First-principles data

W [Im-3m], Cl migration by the interstitial mechanism, under 1 bar of Cl2, as if the solution stayed dilute and no compound formed by RPBE + harmonic transition-state theory on rescaled r2SCAN geometries and vibrations (remark: not checked against measurements) -> log₁₀ of the permeability Φ (atoms m⁻¹ s⁻¹) at 100 °C -98.1, log₁₀ of the permeability Φ (atoms m⁻¹ s⁻¹) at 400 °C -46.7, log₁₀ of the permeability Φ (atoms m⁻¹ s⁻¹) at 800 °C -22.8
TaC [Fm-3m], N migration by the interstitial mechanism, under 1 bar of N2, as if the solution stayed dilute and no compound formed by RPBE + harmonic transition-state theory on rescaled r2SCAN geometries and vibrations (remark: not checked against measurements) -> log₁₀ of the permeability Φ (atoms m⁻¹ s⁻¹) at 100 °C -53.8, log₁₀ of the permeability Φ (atoms m⁻¹ s⁻¹) at 400 °C -21.8, log₁₀ of the permeability Φ (atoms m⁻¹ s⁻¹) at 800 °C -6.9
Ir [Fm-3m], I migration by the interstitial mechanism, on the way I takes a site of Ir and pushes that atom out, under 1 bar of I2, as if the solution stayed dilute and no compound formed by r2SCAN + harmonic transition-state theory (remark: not checked against measurements; the small cell strains the interstitial, raising its energy; the small cell strains the saddle, raising its energy) -> log₁₀ of the permeability Φ (atoms m⁻¹ s⁻¹) at 100 °C -178.1, log₁₀ of the permeability Φ (atoms m⁻¹ s⁻¹) at 400 °C -91.0, log₁₀ of the permeability Φ (atoms m⁻¹ s⁻¹) at 800 °C -50.5
TiN [Fm-3m], F migration by the interstitial mechanism, under 1 bar of F2, as if the solution stayed dilute and no compound formed by RPBE + harmonic transition-state theory on rescaled r2SCAN geometries and vibrations (remark: not checked against measurements) -> log₁₀ of the permeability Φ (atoms m⁻¹ s⁻¹) at 100 °C -32.6, log₁₀ of the permeability Φ (atoms m⁻¹ s⁻¹) at 400 °C -9.9, log₁₀ of the permeability Φ (atoms m⁻¹ s⁻¹) at 800 °C 0.6
AlOs [Pm$\bar{3}$m, cubic], boron hopping between interstitial positions, exposed to B$_2$H$_6$ and H$_2$ at 1 bar each, extrapolated from infinite dilution, ignoring compound formation by RPBE + harmonic transition-state theory on rescaled r2SCAN geometries and vibrations (remark: not checked against measurements) -> log₁₀ of the permeability Φ (atoms m⁻¹ s⁻¹) at 100 °C -6.7
Al$_2$Cu [I4/mcm, tetragonal], bromine hopping between interstitial positions, along [001], the fastest diffusion direction, p(HBr) = p(H$_2$) = 1 bar, assuming a dilute solution and no compound formation by PBEsol + harmonic transition-state theory on rescaled r2SCAN geometries and vibrations (remark: not checked against measurements; the small cell strains the interstitial, raising its energy; the small cell strains the saddle, raising its energy; the whole cell distorts at a saddle, so it may depend much on the cell's size; one saddle of the network is mostly a move of host atoms, with an assumed prefactor; one hop wasn't confirmed by a DFT saddle, so a barrier may be higher) -> log₁₀ of the permeability Φ (atoms m⁻¹ s⁻¹) at 100 °C -34.6, log₁₀ of the permeability Φ (atoms m⁻¹ s⁻¹) at 400 °C -11.4, log₁₀ of the permeability Φ (atoms m⁻¹ s⁻¹) at 800 °C -0.6
IrAl [Pm-3m], O migration by the interstitial mechanism, under 1 bar each of H2O and H2, as if the solution stayed dilute and no compound formed by r2SCAN+rVV10 + harmonic transition-state theory on rescaled r2SCAN geometries and vibrations (remark: not checked against measurements; the real crystal is probably full of vacancies, unlike this ideal one) -> log₁₀ of the permeability Φ (atoms m⁻¹ s⁻¹) at 100 °C -27.4, log₁₀ of the permeability Φ (atoms m⁻¹ s⁻¹) at 400 °C -6.1, log₁₀ of the permeability Φ (atoms m⁻¹ s⁻¹) at 800 °C 3.9
Rh [Fm$\bar{3}$m, cubic], sulfur hopping between interstitial positions, S$_2$ atmosphere at 1 bar, treated as a dilute solid solution with no compound precipitation by r2SCAN + harmonic transition-state theory (remark: not checked against measurements; the small cell strains the saddle, raising its energy) -> log₁₀ of the permeability Φ (atoms m⁻¹ s⁻¹) at 100 °C -25.4, log₁₀ of the permeability Φ (atoms m⁻¹ s⁻¹) at 400 °C -6.4, log₁₀ of the permeability Φ (atoms m⁻¹ s⁻¹) at 800 °C 2.5
RhSi [Pnma], N migration by the interstitial mechanism, in the fastest direction, along [010], under 1 bar each of NH3 and H2, as if the solution stayed dilute and no compound formed by RPBE + harmonic transition-state theory on rescaled r2SCAN geometries and vibrations (remark: not checked against measurements) -> log₁₀ of the permeability Φ (atoms m⁻¹ s⁻¹) at 100 °C -26.5, log₁₀ of the permeability Φ (atoms m⁻¹ s⁻¹) at 400 °C -4.3, log₁₀ of the permeability Φ (atoms m⁻¹ s⁻¹) at 800 °C 6.2
Al$_3$Ni$_2$ [P$\bar{3}$m1, trigonal], hydrogen hopping between interstitial positions, near-isotropic, value for the fastest direction, excluding tunneling, 1 bar H$_2$ atmosphere, hypothetical dilute solution without compound formation by RPBE + harmonic transition-state theory on rescaled r2SCAN geometries and vibrations (remark: not checked against measurements) -> log₁₀ of the permeability Φ (atoms m⁻¹ s⁻¹) at 100 °C 4.9, log₁₀ of the permeability Φ (atoms m⁻¹ s⁻¹) at 400 °C 11.4, log₁₀ of the permeability Φ (atoms m⁻¹ s⁻¹) at 800 °C 14.5
NiSi [Pnma, orthorhombic], chlorine hopping between interstitial positions, Cl on the Si site with that atom kicked out in the ground state, along the fastest diffusion direction, [010], at 1 bar Cl$_2$, assuming a dilute solution and no compound formation by PBEsol + harmonic transition-state theory on rescaled r2SCAN geometries and vibrations (remark: not checked against measurements; the small cell strains the interstitial, raising its energy; the small cell strains the saddle, raising its energy; one saddle of the network is mostly a move of host atoms, with an assumed prefactor; an unconverged hop may be higher; a lower path may have been missed; reaching this path from the most stable site may cost more) -> log₁₀ of the permeability Φ (atoms m⁻¹ s⁻¹) at 100 °C -62.9, log₁₀ of the permeability Φ (atoms m⁻¹ s⁻¹) at 400 °C -27.1, log₁₀ of the permeability Φ (atoms m⁻¹ s⁻¹) at 800 °C -10.4
Pt [Fm$\bar{3}$m, cubic], nitrogen hopping between interstitial positions, N$_2$ atmosphere at 1 bar, treated as a dilute solid solution with no compound precipitation by RPBE + harmonic transition-state theory on rescaled r2SCAN geometries and vibrations (remark: the same calculation in r2SCAN missed its lab check on diffusivities; run without spin, though r2SCAN would give the crystal moments) -> log₁₀ of the permeability Φ (atoms m⁻¹ s⁻¹) at 100 °C -34.3, log₁₀ of the permeability Φ (atoms m⁻¹ s⁻¹) at 400 °C -10.9, log₁₀ of the permeability Φ (atoms m⁻¹ s⁻¹) at 800 °C 0.0